| compound | symmetry | functional | result | measured |
|---|---|---|---|---|
| alpha-quartz-type gallium(III) arsenate | - | r²SCAN | calculated E_gap 4.14 eV | - |
| CrCo2LiO4 | C2/c | r2SCAN+U | net magnetic moment μ 1.12 μB per atom | - |
| Os4GdGeSi | Cmmm | r²SCAN | formation enthalpy -0.37 eV/atom | - |
| double perovskite RuNiLa2O6 | - | r²SCAN | energy of the lowest non-altermagnetic order relative to the lowest altermagnetic order 0.0 meV per magnetic atom | - |
| AuFrO2 | Cmcm | r2SCANh | calculated direct band gap 3.26 eV; mass density 7.28 g/cc; formation energy ΔEcp relative to the most competing phases -135 meV per atom | - |
| ReLa2O5N | Pc | r²SCAN | atomic volume 15.2 A^3/atom | - |
| Janus SnSeS | - | r2SCAN+rVV10 | atomic volume 24.7 A^3/atom | - |
| BeZnS2 | I-42d | r²SCAN | formation enthalpy -1.09 eV/atom | - |
| GaInCu2Se4 | I-4 | HSEsol | atomic volume 22.7 A^3/atom | - |
| Bi2O3 | P21/m | r2SCAN+rVV10 | mass density 9.70 g/cc; crystal binding energy relative to isolated atoms 4.03 eV/atom | Bi2O3 (monoclinic, P21/c): cohesive energy 3.573 eV per atom (0 K); Bi2O3 (α, P21/c): density 9.4 g/cm³ (X-ray density) |
| KSbSe2 | P-1 | r2SCAN+rVV10 | formation enthalpy -0.81 eV/atom | - |
| RbAlO2 (rubidium aluminate) | Fd-3m | HSE06 | calculated E_gap 5.07 eV | - |